When MgGa2Te4 (I-4, No. 82) is calculated with HSE06, the cell volume per atom is 32.7 A^3/atom.